First-principles data

1. reactant complex of the gas-phase oxidative addition Ru(cod)(CO)2 + HCl → RuH(cod)Cl(CO)2, singlet; cod: 1,5-cyclooctadiene: ωB97X-D3(BJ) r_Cl–H (bond cleaved in the reaction) 1.34 Å, Mayer bond index of the Cl-H bond that the reaction cleaves 0.82, Ru-Cl bond distance (bond that forms during the reaction) 3.58 Å, Mayer bond index of the Ru-Cl bond that the reaction creates 0.09, Ru-H bond distance (bond that forms during the reaction) 2.24 Å, Mayer bond index of the Ru-H bond that the reaction creates 0.11